First-principles data

At the revPBE level, IrSi3 (space group P63mc, no. 186) shows a lattice constant a of 4.795 angstrom and a c-axis length of 6.446 angstrom. In experiments on IrSi3 (P63mc), a = 4.35, c = 6.63 Å (hexagonal). According to rev-vdW-DF2, A15 GaCr3 has a site-resolved spin magnetic moment of Cr of 0.00 μB.